{"compound": "m-HfO2(-111) fluorinated to 18.3 F per nm²", "system": "reaction Hf(hfac)* + 3 F* → Hf vacancy + HfF3(hfac)(g) at a top Hf atom (originally bonded to already come out onto the surface, 6.3 Å from its site, and has 6 F), 1.31 nm² cell of a rebuilt version of the surface", "method": "RPBE//r2SCAN+rVV10", "remark": "not checked against measurements; the surface has many rebuilt forms, and lower ones may exist; the surface is metastable, as it has a lower form", "desorption energy (E_des) of the etch product [eV]": -0.16}
{"compound": "fluorinated (0001)-oriented alpha-phase Al2O3, fluorine areal density 15.3×10¹⁴ cm⁻²", "system": "reaction Al(OCH3)3* → Al vacancy + Al(OCH3)3(g) at a top Al atom (originally bonded to 3 O and 3 F), 1.37 nm² supercell", "method": "rev-vdW-DF2//r2SCAN+rVV10", "remark": "not checked against measurements; a state may be metastable", "desorption energy (E_des) of the etch product [eV]": 4.62}
{"compound": "a-AlF3", "system": "reaction AlCl2* + F* → Al vacancy + AlFCl2(g) at a top Al atom (originally bonded to 5 F), 1.39 nm² supercell", "method": "HSE06-D3(BJ)//r2SCAN+rVV10", "remark": "not checked against measurements; one site of one small amorphous model", "desorption energy (E_des) of the etch product [eV]": 3.68}